formula & space group & case & method & bulk modulus [GPa] \\
\hline
YZn2Al & P63/mmc & on the lattice of YPd2Al & DFT (r2SCAN) & 80 \\
MoNi4 & R-3m & - & DFT (r2SCAN) & 214 \\